DFT results

ZnWO4 in C2/c, #15 | r²SCAN + spin-orbit coupling | VB spin splitting: 0.00 meV | coefficient α of the SOC-induced valence-band spin splitting: 0.00 eV Å | conduction-electron spin splitting: 0.00 meV | SOC-induced spin-splitting parameter α (conduction band): 0.00 eV Å
C15H15NO4 in P-1, #2 | r²SCAN + spin-orbit coupling | VB spin splitting: 0.00 meV | coefficient α of the SOC-induced valence-band spin splitting: 0.00 eV Å | conduction-electron spin splitting: 0.00 meV | SOC-induced spin-splitting parameter α (conduction band): 0.00 eV Å
Ag3AsSe3 in C2/c | r²SCAN + spin-orbit coupling | VB spin splitting: 0.00 meV | coefficient α of the SOC-induced valence-band spin splitting: 0.00 eV Å | conduction-electron spin splitting: 0.00 meV | SOC-induced spin-splitting parameter α (conduction band): 0.00 eV Å
LaHS in P63/mmc, #194 | r²SCAN + spin-orbit coupling | VB spin splitting: 0.00 meV | coefficient α of the SOC-induced valence-band spin splitting: 0.00 eV Å | conduction-electron spin splitting: 0.00 meV | SOC-induced spin-splitting parameter α (conduction band): 0.00 eV Å